Simulation summary

With PBEsol, we obtain for the point defect Na_Ba (12-fold site) in Ba₃O₉Ti₄ (No. 166) (1 out of 6) a D(E) averaged from about 0.4 eV below to about 0.4 eV above EF of 0.470 states/eV per atom, a spin polarisation in the vicinity of the Fermi level of 12.53 %, a M_tot per cell of 3.296 Bohr magnetons and a maximum local spin moment of 0.396 Bohr magnetons.